The initial uptake of bis(cyclopentadienyl)dimethylhafnium after the inhibitor aniline (100 Pa; a full layer wherever it stays) on clean tungsten (110) versus OH-terminated amorphous SiO2 (4.1 OH/nm²) (precursor supplied at 10 Pa) was studied in transition-state theory on rev-vdW-DF2//r2SCAN+rVV10 (no better than guessing on published processes) (remark: this method missed its lab check on sticking probabilities; first steps on ideal surfaces, not a film's selectivity; one patch of a glass that a learned potential made; the slab has a lower form; this approach missed its lab check on selectivity; uptake on W(110) is rough), where its log10 of the uptake selectivity for W(110) over SiO2 (ratio of rates) at 150 °C equals -7.0, its log10 of the uptake selectivity for W(110) over SiO2 (ratio of rates) at 250 °C equals -7.1 and its log10 of the uptake selectivity for W(110) over SiO2 (ratio of rates) at 350 °C equals -6.8.